## N-transfer step from adsorbed HCN to the Ir(111) surface, HCN* → CH* + N*
r²SCAN+rVV10//rev-vdW-DF2 results
remark: not checked against measurements
energy change of the surface reaction, each species adsorbed on its own: -0.99 eV

## a-In-Zn-O (cation ratio In:Zn = 1:1), O atom (neighbours Zn at 2.05 Å (which has 5 O), In at 2.11 Å (4 O), In at 2.28 Å (6 O), In at 2.32 Å (4 O); 2.62 Å from the defect) at an O vacancy holding two H (charge 0; as two H on metals; the missing O was bonded to 4 In; nearest metals In at 2.1 Å, In at 2.2 Å, In at 2.2 Å, In at 2.3 Å and Zn at 3.5 Å)
HSE06 on r²SCAN geometries results
remark: such values missed their lab check; a learned potential made the glass
NQCC C_Q for ¹⁷O: 2.53 MHz
electric-field-gradient (EFG) asymmetry η: 0.25

## a-Ga-Zn-O (cation ratio Ga:Zn = 2:1), Ga atom (bonded to 6 O at 1.90 to 2.20 Å), defect-free quenched configuration #2
r²SCAN results
remark: such values missed their lab check; a learned potential made the glass
⁷¹Ga QCC (C_Q): -18.2 MHz
electric-field-gradient (EFG) asymmetry η: 0.68

## aqueous half-reaction [Co(C2H8N2)(H2O)4]³⁺ + e⁻ ⇌ [Co(C2H8N2)(H2O)4]²⁺, ligand, in any protonation state: ethylenediamine
r²SCAN-D4/SMD//B3LYP-D4 with no outer waters and a literature proton hydration energy results
remark: the same calculation in ωB97M-V/SMD missed its lab check; the method's mean absolute error on like measurements is 0.26 V
standard-state reduction potential referenced to SHE: 1.05 V